DFT results

Within rVV10, triclinic Mo4 S1 Se5 Te2 (P1) is found to have an E_form of -0.52 eV per atom.